Relaxed structures from a DFT study of a free-standing (001) film of 6 cation layers cut from monoclinic (P21/c) ZrO2; 2×1 cell, bare, doped with 1 Al for Zr and 1 F for O per 54 Å² cell

They can include metastable forms, forms that only their symmetry keeps from distorting, and reference structures, such as a clean host or a free molecule. Many lattices were held, and may come from another functional. Learned potentials proposed many of the starting structures, and made any amorphous part.

A film (1 Al, 1 F, 47 O and 23 Zr atoms), relaxed in r2SCAN+rVV10:
72
Lattice="10.2594 0 0 0 5.2336 0 0 0 29.6" pbc="T T F"
O 9.238 1.47 7.024
O 6.88 4.326 7.049
O 4.015 4.366 7.078
O 1.054 4.07 7.229
Zr 8.042 0.329 8.043
Zr 5.492 3.378 8.02
Zr 0.09 2.668 8.169
Zr 2.551 4.848 8.298
O 6.69 1.743 8.612
O 1.632 1.468 8.668
O 8.986 3.981 9.166
O 3.898 3.598 9.475
O 3.857 0.93 9.615
O 9.12 1.333 9.703
O 6.361 4.094 9.779
O 1.249 3.823 9.893
Zr 2.617 2.285 10.532
Zr 7.595 2.489 10.506
Zr 4.816 4.973 10.938
Zr 9.995 4.99 10.868
O 1.249 1.041 11.4
O 6.366 1.145 11.364
O 8.438 3.897 11.826
O 3.288 3.842 11.966
O 3.694 1.263 12.23
O 8.805 1.296 12.243
O 5.772 4.081 12.628
O 0.566 4.128 12.652
Zr 2.136 0.167 13.184
Zr 7.285 0.212 13.16
Zr 9.553 2.789 13.533
Zr 4.41 2.811 13.562
O 0.877 1.532 14.032
O 5.993 1.523 14.029
O 8.017 3.923 14.487
O 2.871 3.93 14.552
O 3.275 1.278 14.863
O 8.397 1.263 14.864
O 0.137 3.607 15.348
O 5.288 3.667 15.319
Zr 1.713 2.348 15.846
Zr 6.865 2.385 15.81
Zr 4.006 5 16.189
Zr 9.134 4.968 16.187
O 0.466 0.974 16.682
O 5.57 1.073 16.704
O 2.482 3.893 17.143
O 7.582 3.879 17.125
O 2.832 1.315 17.544
O 7.983 1.29 17.518
O 9.99 4.104 17.975
O 4.871 4.165 17.974
Zr 1.322 0.103 18.518
Zr 6.427 0.232 18.468
Zr 8.758 2.764 18.846
Zr 3.527 2.869 18.838
O 10.244 1.364 19.375
O 5.012 1.454 19.453
O 1.926 3.702 19.668
O 7.291 4.023 19.687
O 7.511 1.407 20.229
O 2.543 1.133 20.295
O 4.539 4.041 20.594
O 9.65 3.577 20.666
Al 4.148 0.518 20.827
Zr 0.901 2.263 21.179
Zr 6.084 2.81 21.213
Zr 8.503 5.097 21.315
O 5.032 1.393 22.043
O 9.929 0.994 22.093
O 7.225 3.988 22.336
F 1.872 3.158 22.576

A film (1 Al, 1 F, 47 O and 23 Zr atoms), relaxed in r2SCAN+rVV10:
72
Lattice="10.2594 0 0 0 5.2336 0 0 0 29.6" pbc="T T F"
O 9.202 1.443 6.982
O 3.988 4.348 7.041
O 6.849 4.298 7.005
O 1.031 4.034 7.184
Zr 8.006 0.305 8.001
Zr 5.461 3.353 7.98
Zr 0.057 2.64 8.126
Zr 2.518 4.819 8.26
O 1.592 1.432 8.634
O 6.65 1.714 8.578
O 8.956 3.96 9.115
O 3.864 3.563 9.435
O 3.816 0.896 9.589
O 9.08 1.312 9.663
O 6.328 4.07 9.738
O 1.219 3.794 9.845
Zr 2.58 2.254 10.499
Zr 7.553 2.457 10.47
Zr 9.965 4.963 10.815
Zr 4.777 4.933 10.903
O 6.321 1.115 11.336
O 1.209 1.017 11.368
O 8.412 3.867 11.774
O 3.259 3.799 11.929
O 3.651 1.217 12.209
O 8.764 1.262 12.202
O 5.75 4.02 12.576
O 0.545 4.087 12.579
Zr 7.248 0.172 13.116
Zr 2.092 0.131 13.159
Zr 4.383 2.766 13.523
Zr 9.529 2.763 13.476
O 5.929 1.439 14.021
O 0.852 1.513 13.993
O 7.993 3.886 14.427
O 2.864 3.893 14.515
O 8.353 1.226 14.823
O 3.236 1.246 14.859
O 0.153 3.651 15.233
O 5.282 3.635 15.27
Zr 6.819 2.307 15.794
Zr 1.695 2.367 15.807
Zr 9.082 4.914 16.113
Zr 4.027 4.969 16.155
O 0.358 1.037 16.61
O 5.519 1.055 16.746
O 7.649 3.734 17.049
O 2.471 3.922 17.113
O 7.919 1.165 17.516
O 2.755 1.41 17.555
O 10.079 3.973 17.835
O 4.917 4.098 17.908
Zr 1.272 0.123 18.325
Zr 6.313 0.224 18.58
Zr 8.765 2.694 18.715
Zr 3.541 2.965 18.915
O 10.159 1.195 19.384
O 4.941 1.493 19.487
O 7.442 3.986 19.596
O 2.472 4.515 19.691
O 7.53 1.338 20.206
O 2.324 1.884 20.492
O 9.901 3.475 20.52
O 4.841 4.04 20.535
Al 0.575 2.007 20.881
Zr 3.71 0.41 21.21
Zr 6.248 2.732 21.197
Zr 8.717 5.007 21.195
O 10.008 0.985 22.017
O 5.089 1.475 22.163
O 7.446 3.925 22.248
F 2.707 4.834 22.618

A film (1 Al, 1 F, 47 O and 23 Zr atoms), relaxed in r2SCAN+rVV10:
72
Lattice="10.2594 0 0 0 5.2336 0 0 0 29.4" pbc="T T F"
O 9.281 1.467 7.022
O 4.06 4.343 7.081
O 6.925 4.316 7.059
O 1.092 4.075 7.231
Zr 8.093 0.322 8.044
Zr 5.54 3.365 8.033
Zr 0.139 2.662 8.168
Zr 2.598 4.841 8.297
O 6.741 1.731 8.623
O 1.691 1.47 8.654
O 9.029 3.969 9.176
O 3.946 3.596 9.482
O 3.911 0.924 9.61
O 9.174 1.324 9.697
O 6.407 4.08 9.794
O 1.295 3.813 9.889
Zr 2.667 2.279 10.526
Zr 7.65 2.476 10.512
Zr 4.86 4.968 10.944
Zr 10.041 4.982 10.869
O 1.304 1.022 11.381
O 6.408 1.142 11.376
O 8.471 3.898 11.845
O 3.328 3.84 11.97
O 3.741 1.263 12.218
O 8.845 1.3 12.224
O 0.601 4.13 12.648
O 5.807 4.078 12.644
Zr 2.184 0.161 13.174
Zr 7.328 0.21 13.158
Zr 9.578 2.795 13.535
Zr 4.45 2.802 13.567
O 0.926 1.557 13.986
O 6.02 1.503 14.052
O 8.025 3.911 14.524
O 2.904 3.908 14.555
O 3.315 1.244 14.83
O 8.432 1.246 14.824
O 0.165 3.628 15.324
O 5.312 3.653 15.342
Zr 1.759 2.371 15.784
Zr 6.893 2.359 15.814
Zr 4.045 4.992 16.221
Zr 9.131 4.96 16.196
O 0.452 1.01 16.609
O 5.566 1.09 16.756
O 2.479 3.901 17.147
O 7.575 3.875 17.198
O 2.854 1.343 17.437
O 8.018 1.29 17.417
O 4.908 4.115 18.032
O 10.059 4.051 17.964
Zr 1.321 0.193 18.373
Zr 6.459 0.249 18.509
Zr 8.691 2.79 18.82
Zr 3.505 2.858 18.855
O 10.012 1.19 19.334
O 4.737 1.213 19.558
O 2.263 4.222 19.735
O 7.55 4.29 19.825
O 7.21 1.682 19.852
O 2.182 1.533 20.021
O 4.518 3.684 20.711
O 9.677 3.278 20.864
Zr 3.584 0.244 21.01
Zr 0.34 1.577 21.204
Zr 5.987 2.426 21.301
Al 8.374 4.345 21.448
O 9.195 0.531 21.983
O 4.881 1.078 22.234
F 1.917 0.572 22.335
O 7.204 3.475 22.378

A film (1 Al, 1 F, 47 O and 23 Zr atoms), relaxed in r2SCAN+rVV10:
72
Lattice="10.2594 0 0 0 5.2336 0 0 0 29.4" pbc="T T F"
O 9.239 1.496 6.998
O 6.875 4.349 7.031
O 4.01 4.382 7.057
O 1.047 4.103 7.21
Zr 8.045 0.353 8.017
Zr 5.49 3.399 8.004
Zr 0.089 2.692 8.146
Zr 2.549 4.874 8.277
O 1.638 1.499 8.641
O 6.695 1.767 8.585
O 8.981 4.001 9.146
O 3.894 3.628 9.458
O 3.86 0.959 9.59
O 9.126 1.353 9.675
O 6.356 4.11 9.765
O 1.244 3.848 9.873
Zr 2.617 2.312 10.507
Zr 7.602 2.512 10.479
Zr 9.992 5.015 10.847
Zr 4.814 5.001 10.918
O 6.371 1.166 11.326
O 1.249 1.063 11.372
O 8.429 3.929 11.808
O 3.278 3.872 11.947
O 3.693 1.295 12.201
O 8.806 1.333 12.213
O 5.753 4.131 12.625
O 0.553 4.166 12.642
Zr 7.286 0.245 13.131
Zr 2.134 0.198 13.157
Zr 4.399 2.839 13.541
Zr 9.542 2.821 13.518
O 0.876 1.574 13.999
O 6.007 1.579 13.971
O 2.851 3.959 14.537
O 8.001 3.957 14.472
O 3.271 1.305 14.822
O 8.402 1.289 14.837
O 5.256 3.659 15.324
O 0.11 3.62 15.352
Zr 1.708 2.374 15.815
Zr 6.861 2.407 15.776
Zr 3.993 5.031 16.162
Zr 9.111 4.998 16.177
O 0.473 0.98 16.646
O 5.603 1.042 16.6
O 2.443 3.92 17.14
O 7.573 3.882 17.115
O 2.844 1.35 17.494
O 7.978 1.318 17.504
O 9.958 4.163 17.991
O 4.794 4.296 17.984
Zr 1.358 0.106 18.451
Zr 6.358 0.316 18.469
Zr 8.663 2.837 18.798
Zr 3.534 2.895 18.842
O 5.209 1.779 19.248
O 0.014 1.457 19.309
O 1.895 3.761 19.703
O 7.252 4.08 19.678
O 2.55 1.198 20.21
O 7.539 1.423 20.245
O 4.456 4.004 20.593
O 9.61 3.602 20.665
Zr 0.803 2.219 20.975
Zr 5.969 2.72 21.124
Al 3.674 0.209 21.305
Zr 8.393 5.064 21.326
O 4.886 1.32 21.93
O 9.915 1.024 22.017
O 7.133 3.933 22.298
F 2.533 4.839 22.402

A film (1 Al, 1 F, 47 O and 23 Zr atoms), relaxed in r2SCAN+rVV10:
72
Lattice="10.2594 0 0 0 5.2336 0 0 0 29.3" pbc="T T F"
O 9.211 1.483 7.012
O 6.857 4.34 7.031
O 3.993 4.387 7.068
O 1.037 4.077 7.213
Zr 8.014 0.344 8.031
Zr 5.469 3.396 8.006
Zr 0.065 2.681 8.155
Zr 2.526 4.861 8.287
O 6.661 1.758 8.602
O 1.601 1.477 8.662
O 8.963 3.998 9.146
O 3.873 3.609 9.464
O 3.826 0.943 9.611
O 9.091 1.349 9.691
O 6.337 4.115 9.763
O 1.226 3.839 9.878
Zr 2.591 2.3 10.526
Zr 7.567 2.503 10.494
Zr 9.972 5.005 10.849
Zr 4.788 4.984 10.927
O 1.217 1.063 11.397
O 6.333 1.163 11.355
O 8.419 3.912 11.804
O 3.263 3.855 11.958
O 3.664 1.275 12.23
O 8.773 1.309 12.229
O 0.548 4.137 12.629
O 5.751 4.088 12.608
Zr 7.252 0.228 13.146
Zr 2.108 0.184 13.179
Zr 9.529 2.804 13.509
Zr 4.388 2.83 13.557
O 0.846 1.538 14.034
O 5.959 1.53 14.03
O 7.994 3.935 14.453
O 2.852 3.956 14.548
O 3.252 1.312 14.876
O 8.364 1.274 14.852
O 0.116 3.634 15.312
O 5.272 3.694 15.3
Zr 1.686 2.386 15.839
Zr 6.835 2.393 15.814
Zr 9.093 4.976 16.15
Zr 3.986 5.029 16.195
O 0.399 1.009 16.686
O 5.553 1.094 16.728
O 2.416 3.937 17.133
O 7.639 3.86 17.086
O 7.992 1.26 17.515
O 2.704 1.318 17.561
O 4.906 4.144 17.907
O 10.13 4.069 17.968
Al 1.21 0.143 18.101
Zr 6.439 0.185 18.487
Zr 8.958 2.681 18.788
Zr 3.538 2.884 18.769
O 0.17 1.142 19.371
O 4.969 1.446 19.397
F 2.286 4.699 19.446
O 7.376 3.825 19.592
O 7.482 1.172 20.17
O 2.589 2.159 20.374
O 4.631 3.934 20.515
O 9.747 3.356 20.689
Zr 3.683 0.454 21.093
Zr 6.096 2.608 21.065
Zr 0.733 1.703 21.248
Zr 8.418 4.811 21.277
O 2.013 0.362 22.082
O 9.518 0.851 22.243
O 5.052 1.35 22.151
O 7.145 3.76 22.288

A film (1 Al, 1 F, 47 O and 23 Zr atoms), relaxed in r2SCAN+rVV10:
72
Lattice="10.2594 0 0 0 5.2336 0 0 0 29.4" pbc="T T F"
O 9.277 1.397 7.033
O 6.94 4.265 7.016
O 4.071 4.335 7.057
O 1.12 3.974 7.213
Zr 5.544 3.325 7.983
Zr 8.071 0.264 8.05
Zr 0.128 2.601 8.167
Zr 2.598 4.78 8.282
O 6.723 1.689 8.606
O 1.647 1.379 8.69
O 9.041 3.927 9.152
O 3.947 3.52 9.442
O 3.89 0.859 9.601
O 9.146 1.276 9.718
O 6.417 4.06 9.73
O 1.302 3.765 9.884
Zr 2.662 2.219 10.522
Zr 7.622 2.436 10.502
Zr 4.866 4.905 10.908
Zr 10.053 4.93 10.857
O 1.28 1.004 11.433
O 6.407 1.08 11.354
O 8.507 3.835 11.802
O 3.354 3.771 11.93
O 3.742 1.182 12.215
O 8.842 1.231 12.266
O 0.633 4.044 12.637
O 5.859 3.969 12.556
Zr 2.184 0.103 13.187
Zr 7.337 0.124 13.154
Zr 4.487 2.728 13.517
Zr 9.612 2.724 13.528
O 6.048 1.417 14.027
O 0.881 1.417 14.108
O 2.958 3.843 14.479
O 8.099 3.856 14.459
O 3.304 1.209 14.843
O 8.472 1.192 14.911
O 5.402 3.632 15.234
O 0.221 3.594 15.342
Zr 1.761 2.32 15.844
Zr 6.946 2.316 15.814
Zr 4.12 4.917 16.108
Zr 9.205 4.914 16.227
O 5.603 1.085 16.693
O 0.56 0.998 16.951
O 2.578 3.85 17.005
O 7.772 3.739 17.071
F 3.047 1.452 17.432
O 7.994 1.205 17.593
O 4.979 4.19 17.88
O 10.093 4.012 18.049
Al 0.852 0.141 18.536
Zr 6.275 0.372 18.565
Zr 8.742 2.743 18.878
Zr 3.43 3.23 18.864
O 4.867 1.647 19.421
O 2.304 4.902 19.38
O 7.28 4.028 19.593
O 10.078 1.108 19.659
O 7.366 1.4 20.228
O 2.325 2.254 20.256
O 4.542 4.132 20.514
O 9.636 3.52 20.74
Zr 3.458 0.626 21.015
Zr 5.958 2.771 21.127
Zr 8.342 5.012 21.29
Zr 0.573 1.898 21.417
O 4.845 1.547 22.127
O 1.893 0.597 22.184
O 7.052 3.961 22.284
O 9.361 1.031 22.384

A film (1 Al, 1 F, 47 O and 23 Zr atoms), relaxed in r2SCAN+rVV10:
72
Lattice="10.2594 0 0 0 5.2336 0 0 0 29.3" pbc="T T F"
O 9.232 1.54 6.995
O 6.887 4.402 7
O 4.023 4.46 7.035
O 1.066 4.127 7.184
Zr 8.033 0.403 8.015
Zr 5.495 3.459 7.971
Zr 0.087 2.741 8.132
Zr 2.551 4.92 8.256
O 1.619 1.53 8.641
O 6.681 1.822 8.582
O 8.991 4.062 9.123
O 3.901 3.665 9.425
O 3.849 1.001 9.582
O 9.109 1.412 9.678
O 6.368 4.187 9.724
O 1.253 3.899 9.85
Zr 2.616 2.36 10.496
Zr 7.585 2.568 10.474
Zr 9.999 5.064 10.826
Zr 4.819 5.046 10.893
O 6.359 1.227 11.341
O 1.241 1.127 11.378
O 8.454 3.966 11.78
O 3.303 3.91 11.911
O 3.693 1.327 12.2
O 8.802 1.359 12.223
O 5.798 4.131 12.56
O 0.586 4.183 12.599
Zr 7.286 0.276 13.133
Zr 2.135 0.238 13.15
Zr 4.433 2.881 13.508
Zr 9.568 2.857 13.492
O 0.869 1.573 14.033
O 5.989 1.567 14.027
O 8.039 3.991 14.431
O 2.915 4.01 14.48
O 3.286 1.372 14.845
O 8.4 1.336 14.852
O 5.332 3.764 15.244
O 0.161 3.697 15.289
Zr 1.723 2.441 15.828
Zr 6.878 2.457 15.804
Zr 9.16 5.045 16.141
Zr 4.054 5.1 16.115
O 0.441 1.069 16.715
O 5.601 1.146 16.72
O 2.478 4.063 17.014
O 7.692 3.933 17.069
O 8.023 1.324 17.519
O 2.721 1.489 17.546
O 4.979 4.139 17.841
O 10.188 4.109 17.958
Al 1.306 0.188 18.141
Zr 6.475 0.212 18.459
Zr 3.523 3.091 18.708
Zr 9.019 2.732 18.759
O 0.195 1.195 19.384
O 4.909 1.405 19.405
O 2.417 4.718 19.405
O 7.373 3.782 19.577
O 7.455 1.094 20.175
F 2.54 2.212 20.384
O 4.61 3.821 20.54
O 9.729 3.355 20.727
Zr 3.64 0.316 20.968
Zr 6.049 2.456 21.054
Zr 0.595 1.632 21.312
Zr 8.308 4.71 21.301
O 2.017 0.47 22.075
O 5.031 1.19 22.102
O 9.418 0.795 22.269
O 7.092 3.623 22.305

A film (1 Al, 1 F, 47 O and 23 Zr atoms), relaxed in r2SCAN+rVV10:
72
Lattice="10.2594 0 0 0 5.2336 0 0 0 29.3" pbc="T T F"
O 9.208 1.524 7.012
O 3.993 4.424 7.048
O 6.862 4.39 7.016
O 1.042 4.111 7.195
Zr 8.009 0.388 8.033
Zr 5.473 3.445 7.988
Zr 0.066 2.725 8.146
Zr 2.528 4.901 8.272
O 6.658 1.809 8.596
O 1.595 1.512 8.659
O 8.97 4.043 9.139
O 3.884 3.654 9.45
O 3.832 0.988 9.578
O 9.087 1.393 9.697
O 6.352 4.18 9.74
O 1.235 3.881 9.856
Zr 2.596 2.341 10.501
Zr 7.566 2.559 10.482
Zr 9.973 5.037 10.847
Zr 4.8 5.039 10.909
O 1.227 1.098 11.399
O 6.339 1.231 11.364
O 8.434 3.933 11.796
O 3.273 3.9 11.935
O 3.681 1.315 12.184
O 8.798 1.313 12.252
O 0.575 4.129 12.592
O 5.751 4.157 12.592
Zr 2.127 0.198 13.136
Zr 7.254 0.294 13.167
Zr 9.547 2.824 13.509
Zr 4.412 2.85 13.532
O 0.814 1.507 14.049
O 6.005 1.637 14.052
O 7.953 3.932 14.412
O 2.885 3.946 14.529
O 3.254 1.289 14.77
O 8.277 1.316 14.919
O 0.148 3.71 15.255
O 5.359 3.708 15.271
Al 6.912 2.63 15.387
Zr 1.647 2.352 15.794
Zr 3.98 4.983 16.095
Zr 8.989 4.91 16.187
F 5.634 1.115 16.648
O 0.277 1.144 16.787
O 7.701 3.376 16.881
O 2.438 3.89 17.085
O 2.85 1.293 17.333
O 7.989 0.819 17.693
O 4.863 4.169 17.826
O 10.044 3.945 17.904
Zr 1.297 0.138 18.37
Zr 6.351 0.091 18.591
Zr 8.811 2.525 18.649
Zr 3.526 2.892 18.758
O 4.892 1.389 19.4
O 7.334 3.733 19.505
O 10.018 0.903 19.599
O 2.315 4.229 19.7
O 2.233 1.581 19.821
O 7.364 1.103 20.232
O 4.665 3.842 20.493
O 9.747 3.323 20.594
Zr 3.58 0.349 20.996
Zr 6.08 2.519 21.126
Zr 8.467 4.787 21.179
Zr 0.629 1.731 21.291
O 4.975 1.246 22.091
O 2.106 0.725 22.22
O 7.223 3.706 22.221
O 9.527 0.769 22.288

A film (1 Al, 1 F, 47 O and 23 Zr atoms), relaxed in r2SCAN+rVV10:
72
Lattice="10.2594 0 0 0 5.2336 0 0 0 29.3" pbc="T T F"
O 9.189 1.529 7.027
O 6.849 4.41 7.008
O 3.979 4.455 7.049
O 1.034 4.106 7.199
Zr 7.982 0.402 8.048
Zr 5.459 3.467 7.981
Zr 0.043 2.735 8.156
Zr 2.511 4.911 8.275
O 6.64 1.836 8.599
O 1.559 1.51 8.683
O 8.955 4.059 9.142
O 3.866 3.658 9.447
O 3.806 0.994 9.584
O 9.059 1.41 9.716
O 6.335 4.216 9.724
O 1.217 3.896 9.865
Zr 2.575 2.351 10.508
Zr 7.544 2.59 10.492
Zr 9.969 5.059 10.85
Zr 4.78 5.051 10.908
O 6.31 1.252 11.349
O 1.203 1.125 11.425
O 8.414 3.987 11.789
O 3.259 3.915 11.935
O 3.651 1.323 12.187
O 8.769 1.389 12.277
O 5.771 4.12 12.566
O 0.561 4.152 12.603
Zr 7.252 0.307 13.141
Zr 2.097 0.22 13.164
Zr 4.407 2.858 13.504
Zr 9.508 2.89 13.556
O 5.878 1.491 14.048
O 0.771 1.524 14.099
O 8.122 4.174 14.421
O 2.927 3.978 14.527
O 3.234 1.318 14.781
O 8.204 1.482 14.969
O 5.373 3.622 15.282
O 0.217 3.783 15.286
Al 6.609 2.273 15.585
Zr 1.716 2.419 15.783
Zr 4.12 5.053 16.099
Zr 9.094 5.076 16.115
O 5.712 1.11 16.678
O 0.323 1.188 16.784
F 7.597 3.385 16.793
O 2.486 3.954 17.104
O 2.864 1.349 17.359
O 8.095 0.877 17.693
O 9.99 3.976 17.882
O 4.917 4.171 17.86
Zr 1.352 0.152 18.358
Zr 6.345 0.225 18.523
Zr 8.914 2.513 18.768
Zr 3.539 2.926 18.759
O 4.905 1.433 19.442
O 7.392 3.789 19.417
O 10.074 0.895 19.643
O 2.322 4.25 19.718
O 2.265 1.594 19.848
O 7.421 1.185 20.199
O 4.662 3.866 20.533
O 9.781 3.313 20.611
Zr 3.634 0.381 21.018
Zr 6.106 2.568 21.111
Zr 8.503 4.837 21.122
Zr 0.695 1.731 21.341
O 5.039 1.28 22.101
O 7.257 3.776 22.172
O 2.166 0.75 22.266
O 9.569 0.76 22.292

A film (1 Al, 1 F, 47 O and 23 Zr atoms), relaxed in r2SCAN+rVV10:
72
Lattice="10.2594 0 0 0 5.2336 0 0 0 29.3" pbc="T T F"
O 9.218 1.397 7.033
O 6.868 4.316 7.012
O 4.009 4.314 7.064
O 1.045 4.003 7.205
Zr 5.5 3.379 8.026
Zr 8.004 0.279 8.062
Zr 0.078 2.605 8.145
Zr 2.538 4.794 8.275
O 6.702 1.755 8.611
O 1.603 1.405 8.665
O 8.958 3.891 9.149
O 3.902 3.55 9.472
O 3.815 0.87 9.583
O 9.113 1.264 9.729
O 6.388 4.211 9.751
O 1.259 3.796 9.869
Zr 2.61 2.224 10.526
Zr 7.661 2.488 10.489
Zr 4.769 4.923 10.931
Zr 10.023 4.912 10.864
F 5.915 1.624 11.181
O 1.152 1.084 11.422
O 8.587 3.72 11.752
O 3.366 3.763 11.949
O 3.638 1.201 12.189
O 8.341 1.181 12.273
O 0.604 4.093 12.624
O 5.878 4.349 12.604
Zr 2.09 0.187 13.194
Al 7.175 0.217 13.323
Zr 4.513 2.807 13.527
Zr 9.434 2.798 13.513
O 0.814 1.533 14.038
O 6.087 1.538 13.958
O 8.019 4.193 14.367
O 2.905 3.967 14.516
O 3.289 1.342 14.764
O 8.475 1.508 14.963
O 0.144 3.737 15.248
O 5.301 3.694 15.241
Zr 6.861 2.449 15.823
Zr 1.72 2.451 15.754
Zr 4.02 5.07 16.137
Zr 9.143 5.078 16.124
O 5.595 1.1 16.673
O 0.381 1.2 16.742
O 7.644 3.957 17.039
O 2.466 3.976 17.103
O 2.879 1.387 17.343
O 7.96 1.337 17.537
O 10.074 4.095 17.931
O 4.935 4.157 17.872
Zr 1.355 0.257 18.386
Zr 6.432 0.224 18.464
Zr 8.871 2.741 18.797
Zr 3.556 2.944 18.785
O 4.916 1.396 19.423
O 10.063 1.111 19.565
O 7.335 3.876 19.593
O 2.329 4.304 19.707
O 2.272 1.64 19.847
O 7.431 1.22 20.176
O 4.577 3.785 20.611
O 9.763 3.48 20.693
Zr 3.623 0.384 21.018
Zr 6.092 2.558 21.144
Zr 0.677 1.839 21.313
Zr 8.408 4.896 21.265
O 5.094 1.189 22.098
O 2.153 0.844 22.242
O 9.547 0.897 22.288
O 7.204 3.759 22.281
